| Formula | Theory | Remark | Transition-state Si–I bond length for the bond being broken [Å] | Rigid-slab imaginary frequency at the first-order saddle point, given as a positive number [cm^-1] | net Bader charge on the adsorbate in the activated complex [e] | Change in forward activation energy on including zero-point energy [eV] |
|---|---|---|---|---|---|---|
| splitting of surface-bound SiCl3I into surface-bound SiCl3 and one iodine adatom on the silicon/titanium-terminated (131) face of C54 TiSi2 (a-axis shortest, c-axis longest) | rev-vdW-DF2 | it probably has a faster way to split | 3.42 | 26 | -1.03 | 0.00 |
| SiI3N(C(CH3)(NCH(CH3)2))(CH(CH3)2)* → SiI2N(C(CH3)(NCH(CH3)2))(CH(CH3)2)* + I* on Ni/Si-terminated NiSi(010) (axes b < a < c) | rev-vdW-DF2 | the surface itself rearranges | 2.71 | 49 | -0.50 | -0.03 |